DFT results

With DFT (PBEsol), we obtain for a (100) thin film of AlGaZn2Ca (~10 Å thick ({100} of the parent tetragonal lattice)) a density of states N(E) averaged over approximately EF ± 0.2 eV of 0.407 states/eV per atom.
Calculations on a (11-20)-oriented TlLaSSe surface (R3m) (10.7 Å thick) with DFT-LDA (remark: doubtful: it includes the strain energy of another functional's geometry) yield a surface energy of 0.69 J/m².
Calculations on a V_{S}[0] center (site 1 of 3) in Zn6S5Se (C222) (calculated in a cell of 24 atoms) with HSE06 hybrid DFT yield a mean outward relaxation of the nearest neighbours around the defect of -0.133 angstrom and a largest displacement of a host atom of 0.621 angstrom.
Calculations on a (001)-oriented Ru6TaTi5 surface (Immm) (13.0 Å thick) with HISS yield a density of states N(E) averaged over approximately EF ± 0.2 eV of 0.413 states/eV per atom.
With r2SCAN meta-GGA, we obtain for a Pb_{Sb} center in Pd6YSb (P4/mmm) (substitution level 1/4) a substitutional energy of 0.13 eV.
With EAM (force field), we obtain for PtCo (P-3m1) a c44 of 62.18 GPa, a Voigt-Reuss-Hill Poisson ratio ν_VRH of 0.373, a longitudinal acoustic velocity (polycrystalline average) of 4.414 km s⁻¹, a vt (polycrystal) of 1.986 km s⁻¹ and an elastic Debye temperature θD of 283.4 K.
With r2SCAN meta-GGA, we obtain for a V_{O}[0] center (next to 1 Bi and 1 Sc) in BiScO3 (P-1) (calculated in a cell of 30 atoms) a photon energy at which the absorption coefficient reaches 10 μm⁻¹ of 1.685 eV, a power reflection coefficient at 589 nm of 17.91 %, a n(589 nm) of 2.313, a k (589 nm) of 0.543, a n(193 nm) of 2.233 and a k (193 nm) of 1.604.
With r2SCAN meta-GGA, we obtain for a V_{Se}[0] center (site 2 of 5) in W3TaSe5Te3 (P3m1) (calculated in a cell of 48 atoms) (remark: doubtful: the cells may differ in a second way, such as a distortion that only some of them made, so their differences needn't come from the stated change) a density of states N(E) averaged over approximately EF ± 0.4 eV of 0.255 states/eV per atom.
Calculations on a Rh_{Cu} center in Cu2SrO2 (I41/amd) (substitution level 1/12) with TM (remark: doubtful) yield a net spin magnetization integrated over the cell of 1.999 μ_B and a maximum local spin moment of 1.092 μ_B.
With r2SCAN+D3(BJ), we obtain for a (111)-oriented Cs2PoAt6 surface (Fm-3m) (20.7 Å thick) an ionisation energy of 5.60 eV.
With OFR2, we obtain for a (110)-oriented RhTi2 surface (I4/mmm) (4.3 Å thick) a density of states N(E) averaged over approximately EF ± 0.2 eV of 1.448 states/eV per atom.
Calculations on SrN (C2/m) with BEEF-vdW yield a density of states N(E) averaged over approximately EF ± 0.2 eV of 0.519 states/eV per atom.